harmonic transition-state theory on RPBE//rev-vdW-DF2 gives the dissociation of adsorbed HCOOH into adsorbed CHOH and O on CO-precovered Mo(321) (9.0 CO per nm²) (1.11 nm² of surface per periodic cell) (remark: the surface itself rearranges; the layer has a lower arrangement that the search missed; the barrier may be too high, as the path starts above the reactants' lowest state; the layer rearranges into a higher form than its reference, and a lower one may exist; the search may have missed a lower arrangement of the layer) a log10(k1/s⁻¹), forward step, T = 200 °C of 9.7, a log10(k1/s⁻¹), forward step, T = 300 °C of 10.2 and a log10(k1/s⁻¹), forward step, T = 400 °C of 10.6. HSE06 on r2SCAN geometries predicts that a Zn atom (bonded to 4 O at 1.93 to 2.03 Å) in amorphous In-Ga-Zn-O (In:Ga:Zn = 5:1:3) (melt-quench model no. 6, without defects) (remark: such values missed their lab check; a learned potential made the glass) has a ⁶⁷Zn NQCC (C_Q) of -14.1 MHz. GGA-PBEsol gives the band of the Si-O stretch of OH bonded to Si (mixed with the motion of the slab's own bonds; the lower in wavenumber of 2 such; 2 modes per cell) at the reacting site after the step O-H* + SiMe3(NC4H8) → O-SiMe2(NC4H8)* + CH4 on α-cristobalite SiO2(101) with 4.9 single silanols per nm² (1.6 nm² cell) (remark: such values missed their lab check in r2SCAN+rVV10; the product may have lower forms) a harmonic freq. (intensity-weighted avg.) of 896 cm⁻¹. r²SCAN gives Ga on Al's site next to La on Al's site in alpha-Al2O3 (space group R-3c) (charge -2) (remark: such values missed their lab check) a defect-induced change in the 1s binding energy of one oxygen atom 1.6 Å from the center of the defect (initial-state model, relative to the perfect crystal) of -1.98 eV, a defect-induced change in the 1s binding energy of one oxygen atom 1.9 Å from the center of the defect (initial-state model, relative to the perfect crystal) of -1.58 eV, a defect-induced change in the 1s binding energy of one oxygen atom 2.2 Å from the center of the defect (initial-state model, relative to the perfect crystal) of -1.25 eV, a defect-induced change in the 1s binding energy of one oxygen atom 2.4 Å from the center of the defect (initial-state model, relative to the perfect crystal) of -0.32 eV, an oxygen 1s initial-state core-level shift (CLS) in binding energy with respect to the pristine crystal, for the one atom with the lower value among 2 inequivalent types 2.8 Å from the center of the defect of -1.68 eV and an initial-state O 1s core-level binding energy shift relative to the pristine crystal for an atom 2.8 Å from the defect center (higher value of 2 inequivalent site types at that distance) of -1.14 eV.